Calculated properties

Crystal, Symmetry, Case, Functional, Remark, Result
indium gallium zinc oxide (ZnInGaO4), No. 160, "W_In defect, ordered model, q = +2, 1 unpaired electron(s), no phonon–free-carrier scattering, direction-averaged", PBEsol (partly with r²SCAN force constants) + T-matrix and Boltzmann transport, "the same calculation in r2SCAN missed its lab check on dopants that give free carriers; the defect's scattering is probably a little low; leaves out scattering by the defect's spin or reorientation; the change in the bonds probably reaches beyond the atoms calculated; the real, disordered material conducts heat much less well; sensitive to a small gap between the defect's levels", lattice thermal conductivity at 300 K (1e17 defects/cm³) 22.7 W/(m K); lattice thermal conductivity at 300 K (1e18 defects/cm³) 22.6 W/(m K); lattice thermal conductivity at 300 K (1e19 defects/cm³) 21.5 W/(m K); lattice thermal conductivity at 300 K (1e20 defects/cm³) 16.7 W/(m K); lattice thermal conductivity at 300 K (1e21 defects/cm³) 8.92 W/(m K)
β-gallium oxide, -, "N_i defect, neutral spin-1/2 center, direction-averaged", PBEsol (partly with r²SCAN force constants) + T-matrix and Boltzmann transport, the same calculation in r2SCAN missed its lab check; leaves out scattering by the defect's spin or reorientation, lattice thermal conductivity at 300 K (1e17 defects/cm³) 17.0 W/(m K); lattice thermal conductivity at 300 K (1e18 defects/cm³) 16.9 W/(m K); lattice thermal conductivity at 300 K (1e19 defects/cm³) 16.7 W/(m K); lattice thermal conductivity at 300 K (1e20 defects/cm³) 15.1 W/(m K); lattice thermal conductivity at 300 K (1e21 defects/cm³) 9.65 W/(m K)
gallium phosphide (GaP), -, "Ru_Ga defect, +1 charge state, 1 × 10²⁰ defects per cm³, excluding phonon scattering by free carriers", PBEsol (partly with r²SCAN force constants) + T-matrix and Boltzmann transport, "the same calculation in r2SCAN missed its lab check on dopants that give free carriers; the defect's scattering is probably a little low; from a small supercell, whose images affect the defect strongly", lattice thermal conductivity at 300 K (free paths limited by boundaries to 20 nm) 7.01 W/(m K); lattice thermal conductivity at 300 K (free paths limited by boundaries to 100 nm) 17.0 W/(m K); lattice thermal conductivity at 300 K (free paths limited by boundaries to 1000 nm) 40.0 W/(m K)
boron nitride (BN), No. 216, "Cl_N defect, charge state q = 0", HSE06 (partly with r²SCAN force constants) + T-matrix and Boltzmann transport, "the same calculation in r2SCAN missed its lab check; from a small supercell, whose images affect the defect strongly", lattice thermal conductivity at 300 K (1e17 defects/cm³) 902 W/(m K); lattice thermal conductivity at 300 K (1e18 defects/cm³) 877 W/(m K); lattice thermal conductivity at 300 K (1e19 defects/cm³) 722 W/(m K); lattice thermal conductivity at 300 K (1e20 defects/cm³) 391 W/(m K); lattice thermal conductivity at 300 K (1e21 defects/cm³) 163 W/(m K)
aluminum nitride (AlN), -, "Zr_Al defect, 1 × 10^20 defects per cm^3, each with charge -1 and 2 unpaired electrons, no scattering by free carriers, mean over crystal directions", r²SCAN + T-matrix and Boltzmann transport, this method missed its lab check on dopants that give free carriers; the defect's scattering is probably a little low; leaves out scattering by the defect's spin or reorientation, lattice thermal conductivity at 300 K (free paths limited by boundaries to 20 nm) 25.6 W/(m K); lattice thermal conductivity at 300 K (free paths limited by boundaries to 100 nm) 47.7 W/(m K); lattice thermal conductivity at 300 K (free paths limited by boundaries to 1000 nm) 71.6 W/(m K)
wurtzite GaN, P63mc, "Co on Ga's site, charge +2, no free-carrier scattering, 1e20 defects/cm³", PBEsol (partly with r²SCAN force constants) + T-matrix and Boltzmann transport, "the same calculation in r2SCAN missed its lab check on dopants that give free carriers; the defect's scattering is probably a little low; the change in the bonds probably reaches beyond the atoms calculated; from a small supercell, whose images affect the defect strongly", lattice thermal conductivity at 300 K (perpendicular to c) 154 W/(m K); lattice thermal conductivity at 300 K (along c) 147 W/(m K)
4H-SiC, P63mc, "Pd on Si's site, 4H polytype, hexagonal (h) Si site, charge +2, no free-carrier scattering, averaged over directions", r²SCAN + T-matrix and Boltzmann transport, this method missed its lab check on dopants that give free carriers; the defect's scattering is probably a little low, lattice thermal conductivity at 300 K (1e17 defects/cm³) 423 W/(m K); lattice thermal conductivity at 300 K (1e18 defects/cm³) 393 W/(m K); lattice thermal conductivity at 300 K (1e19 defects/cm³) 310 W/(m K); lattice thermal conductivity at 300 K (1e20 defects/cm³) 162 W/(m K)
wurtzite beryllium oxide, -, "Ga_Be defect, -1 charge state, 1 × 10²⁰ defects per cm³, excluding phonon scattering by free carriers", r²SCAN + T-matrix and Boltzmann transport, this method missed its lab check on dopants that give free carriers; the defect's scattering is probably a little low, lattice thermal conductivity at 300 K (perpendicular to c) 105 W/(m K); lattice thermal conductivity at 300 K (along c) 114 W/(m K)